Simulation summary

Formula & Symmetry & Case & Theory & Remark & Result \\
\hline
Mn3ZnF8 & P2/m & - & LDA+U & - & hole eff. mass (directional harmonic avg.) 3.094 m0; largest on-site spin moment 4.660 Bohr magnetons \\
TaMoN2 & P-3m1, trigonal & - & SevenNet-l3i5 (machine-learned potential) & - & bulk modulus K 237 GPa \\
cuprostibite (dicopper antimonide) & - & neutral Cu-on-Sb antisite defect, 24-atom cell, Sb-rich & PET-OMAD-S (machine-learned potential) & - & formation energy 0.89 eV \\
Si3C & R3m, rhombohedral & B on the C site, 25% B & GFN1-xTB (tight binding) & - & mean density of states in a window of roughly ±0.4 eV centred on EF 0.182 states/eV per atom \\
Nb2Mn(0001) surface & P-3m1, trigonal & 11.4 Å film & LDA & doubtful & workfunction 3.72 eV \\
Hf3S5Se & Cm & sheet, 2 layers & PBE+D3(BJ) & - & EA 5.15 eV \\
Sc4AlCu3 & Im-3m, cubic & - & PW91 & doubtful: it includes the strain energy of another functional's geometry & enthalpy of formation -0.31 eV/atom \\
MoReS4 & Pmmn, orthorhombic & free-standing 2D crystal, 2 layers & PBE+D3(BJ) & - & energy of cleavage 0.60 J m⁻² \\
Ca2SnHfO6 & P4mm, tetragonal & - & PBEsol & - & density 5.824 g/cm3; average nearest-neighbour interatomic distance 2.096 angstrom; a-axis lattice constant 5.697 angstrom; c 4.158 angstrom; mean separation ⟨d⟩ between calcium and its 8 closest neighbors 2.674 angstrom \\
Ga2NP(11-20) surface & P3m1, trigonal & 7.1 Å film & PBE & - & EA 4.31 eV \\
ordered CrOBr0.25Cl0.75 & - & free-standing 2D crystal & HSEsol & - & magnetic moment per atom 1.00 μB per atom \\
LaNiBP & P4/nmm & (100) surface, 10.1 Å film & PBE & - & mean density of states in a window of roughly ±0.2 eV centred on EF 0.432 states/eV per atom \\